DFT results

Formula; Case; Method; Remark; log10 of the W(110)/Si3N4 uptake rate ratio at 150 °C; log10 of the W(110)/Si3N4 uptake rate ratio at 250 °C; log10 of the W(110)/Si3N4 uptake rate ratio at 350 °C
clean W(110) vs. a-Si3N4 bearing 4.3 NH2/nm² and 4.3 NH/nm²; initial uptake of tricarbonyl(cycloheptatriene)molybdenum with no inhibitor, under 10 Pa of precursor; transition-state theory on optB88-vdW//r2SCAN+rVV10 (no better than guessing on published processes); "r2SCAN+rVV10 missed its lab check on sticking probabilities; first steps on ideal surfaces, not a film's selectivity; one patch of a glass that a learned potential made; the slab has a lower form; this approach missed its lab check on selectivity; uptake on W(110) may be too high"; 12.3; 11.0; 10.1